1. InGaZnO4 in a low-density amorphous state at 5.24 g/cm³, Ga atom (bonded to 4 O; 3.01 Å from the defect) at interstitial H (charge -1; as H on metal; nearest metals In at 1.8 Å, In at 2.8 Å, Ga at 3.0 Å, Zn at 3.2 Å and In at 3.3 Å): r2SCAN (remark: not checked against measurements; a learned potential made the glass; usually not the lowest form at this charge; includes a lasting rearrangement of the glass; without the cell's charged background, about 0.2 eV higher per unit of positive charge; with the core hole its sign may differ) initial-state chemical shift of the Ga 1s binding energy from its mean in the defect-free film -0.01 eV, initial-state contribution to the Ga 1s binding energy shift, referenced to the same atom with no defect present -0.01 eV